Calculated properties

2,3-dimethyl-1,3-butadiene adsorbed on bare Cu(111), coverage 1.14 per nm², intact by r²SCAN+rVV10 → shortest bond from adsorbate C to surface Cu 2.12 Å, largest change in C-C bond length on adsorption 0.080 Å, largest change in C-H bond length on adsorption 0.012 Å